We ran r²SCAN on AlCr2B2 MAB phase and found that its shortest B–B distance is 1.76 Å, its closest Cr–B contact distance is 2.16 Å and its closest Al–B contact distance is 2.26 Å. When Pt2CoCr in No. 123 is calculated with r²SCAN, the closest Co–Pt contact distance is 2.68 Å and the closest Cr–Pt contact distance is 2.68 Å. We ran r²SCAN+U on VSrO3 in No. 63 and found that its closest V–O contact distance is 1.67 Å and its closest Sr–O contact distance is 2.42 Å. We ran r²SCAN+rVV10 on AuPt5Ba12 in No. 12 and found that its closest Ba–Pt contact distance is 3.11 Å and its closest Ba–Au contact distance is 3.24 Å. We ran r²SCAN on PtPd12Mg3 in No. 123 and found that its closest Mg–Pd contact distance is 2.76 Å, its shortest Pd–Pd distance is 2.76 Å and its closest Pd–Pt contact distance is 2.76 Å. When Li2FeP2O8 in No. 2 is calculated with r²SCAN+U, the closest P–O contact distance is 1.53 Å, the closest Li–O contact distance is 1.91 Å and the closest Fe–O contact distance is 2.01 Å. When InZn4Sc5 in No. 123 is calculated with r²SCAN, the closest Sc–Zn contact distance is 2.86 Å and the closest Sc–In contact distance is 3.09 Å. When ZrAgRbCl6 in No. 163 is calculated with r²SCAN+rVV10, the closest Zr–Cl contact distance is 2.48 Å, the closest Ag–Cl contact distance is 2.74 Å and the closest Rb–Cl contact distance is 3.22 Å. When Y3Cu4Ge2Si2 in Immm is calculated with r²SCAN, the closest Cu–Si contact distance is 2.39 Å, the closest Cu–Ge contact distance is 2.54 Å, the closest Y–Si contact distance is 2.95 Å and the closest Y–Cu contact distance is 2.96 Å. When CdAt2 in P-3m1 is calculated with r²SCAN+rVV10, the closest Cd–At contact distance is 3.08 Å. When IrScY in No. 62 is calculated with r²SCAN, the closest Sc–Ir contact distance is 2.67 Å and the closest Y–Ir contact distance is 2.94 Å. We ran r²SCAN on Gd3NiPdAgIn3 in P-6 and found that its closest Ni–In contact distance is 2.70 Å, its closest Ag–In contact distance is 2.95 Å, its closest Pd–In contact distance is 2.97 Å and its closest Gd–Pd contact distance is 2.98 Å. When Mn6ErGe6 in No. 191 is calculated with r²SCAN, the closest Mn–Ge contact distance is 2.51 Å, the shortest Ge–Ge distance is 2.54 Å and the closest Er–Ge contact distance is 2.79 Å. When MgZnAl3 in P21/m is calculated with r²SCAN, the closest Zn–Al contact distance is 2.53 Å and the closest Mg–Zn contact distance is 2.82 Å. We ran r²SCAN on Sn6Nb6La in No. 71 and found that its closest Nb–Sn contact distance is 2.90 Å, its shortest Nb–Nb distance is 2.91 Å and its closest La–Sn contact distance is 3.23 Å. When Am2CePo3 in No. 71 is calculated with r²SCAN+rVV10, the closest Am–Po contact distance is 3.28 Å and the closest Ce–Po contact distance is 3.29 Å. When Cu3Pt4Cr in No. 139 is calculated with r²SCAN, the closest Pt–Cu contact distance is 2.65 Å and the closest Cr–Pt contact distance is 2.66 Å. We ran r²SCAN+rVV10 on C8H8N2O4S2 in P-1 and found that its closest H–N contact distance is 1.05 Å, its closest C–H contact distance is 1.08 Å, its closest C–N contact distance is 1.15 Å, its shortest C–C distance is 1.39 Å and its closest O–S contact distance is 1.43 Å. When Mn12Th2P7 in No. 174 is calculated with r²SCAN, the closest Mn–P contact distance is 2.32 Å and the closest Th–P contact distance is 2.96 Å. We ran r²SCAN on CuNi4Zr in No. 216 and found that its shortest Ni–Ni distance is 2.34 Å, its closest Ni–Cu contact distance is 2.76 Å and its closest Zr–Ni contact distance is 2.77 Å. When CuLiK2F6 in No. 225 is calculated with r²SCAN, the closest Cu–F contact distance is 1.90 Å, the closest Li–F contact distance is 2.05 Å and the closest K–F contact distance is 2.79 Å. When Ga2Ag5Sr in No. 71 is calculated with r²SCAN, the closest Ag–Ga contact distance is 2.59 Å and the closest Sr–Ga contact distance is 3.28 Å. When BaZrI6 in C2/m is calculated with r²SCAN+rVV10, the closest Zr–I contact distance is 2.84 Å and the closest Ba–I contact distance is 3.40 Å. We ran r²SCAN on CuFeSb in No. 160 and found that its shortest Fe–Fe distance is 2.48 Å, its closest Fe–Cu contact distance is 2.55 Å, its shortest Cu–Cu distance is 2.56 Å, its closest Cu–Sb contact distance is 2.64 Å and its closest Fe–Sb contact distance is 2.64 Å.